Within LDA, Sc2InTe (space group R3m) (on the lattice of Sc2InSe) is found to have a density of states N(E) averaged over approximately E_F ± 0.2 eV of 0.721 states/eV per atom. Within r²SCAN+D3(BJ), Nb3SeTe8 (space group C2/m) (+2.25% shear strain between [100] and [010]) is found to have a ⟨d_NN⟩ of 2.764 Å, a minimum first-shell coordination distance d_min of Te of 2.735 Å and a distance from Te to its farthest first-shell neighbor of 2.972 Å. Within DSH, B2PAs (space group P-4m2) (-1.2% uniaxial strain along [100]) is found to have a theoretical lowest direct band-gap energy E_dir of 1.932 eV. ZnGdPtGe2 (space group I-4m2) (on the lattice of MgGdPtGe2) was studied in PBEsol (remark: without LO-TO splitting), where its maximum zone-center phonon frequency (no LO-TO splitting) equals 242 1/cm. Ag3Pd (space group I4/mmm) was studied in r²SCAN, where its volume equals 16.6 Å³ per atom. TiCl2 (space group R3m) was studied in HSE06+D3, where its min. optical phonon freq. at Γ (imag. as negative) equals 205.7 1/cm. HfYB4 (space group Pmmm) was studied in PET-OMAD-S (machine-learned potential), where its ΔH_f equals -0.83 eV atom⁻¹. MgIn2GeO6 (space group R3) was studied in B3PW91, where its theoretical lowest direct band-gap energy E_dir equals 4.058 eV. Within r²SCAN-L, Sc2RhNi (space group P4/mmm) is found to have a volume of 16.2 Å³ per atom. SrCaAgP (space group F-43m) was studied in r²SCAN0, where its theoretical band gap equals 0.86 eV. MoCuAl4 (space group P4/mmm) was studied in PBEsol, where its density of states N(E) averaged over approximately E_F ± 0.2 eV equals 0.448 states/eV per atom, its G_VRH equals 28.19 GPa, its isotropic Young's modulus in the Voigt–Reuss–Hill (VRH) scheme equals 77.75 GPa, its elastic stiffness coefficient c11 equals 118.3 GPa, its elastic stiffness coefficient c12 equals 111.2 GPa and its elastic stiffness coefficient c13 equals 87.21 GPa. Within HSE06, Mn6SiGe2 (space group P-62m) (remark: doubtful) is found to have a volume of 15.8 Å³ per atom.